Simulation summary

| crystal | space group | functional | orientationally averaged coefficient of linear thermal expansion α_L at 300 K from fully quasiharmonic r²SCAN calculations [ppm/°C] | absolute ratio of negative- to positive-Grüneisen mode contributions to thermal expansion at 300 K, calculated with r²SCAN [%] |
|---|---|---|---|---|
| rock-salt MgSe | Fm-3m | r2SCAN | 19.2 | 0.00 |
| OsIr2O6 | P4_2/mnm | r2SCAN | 3.3 | 4 |
| PdFe4Nb5 | C2/m | r2SCAN | 7.5 | 0.00 |
| ZnSc2S4 | Fd-3m | r2SCAN | 8.8 | 3 |